Simulation summary

Q: What does HISS give for interstitial H near the a-HfO2/a-SiO2 interface (0.4 Å inside a-SiO2 from interface 2, coordinated by 1 O (q = +1) or 1 Si (q = -1)) (remark: one site in one model; a metastable level in HSE06; the H stays a proton, with its electrons on the stack's own atoms; the same calculation in HSE06 missed its lab check)?
A: The defect level (+1/0) above E_V of a-HfO2 is 5.80 eV.

Q: What does r²SCAN give for interstitial H near the interface of amorphous HfO2 on amorphous Al2O3 (0.8 Å into the amorphous Al2O3 from interface 2, bonded to 1 O at charge +1, bonded to 2 Hf at charge -1) (remark: one site in one model; not converged with the cell's size; its depth differs with its charge; the same calculation in HSE06 missed its lab check)?
A: The defect level (+1/-1) above E_V of a-HfO2 is 2.56 eV.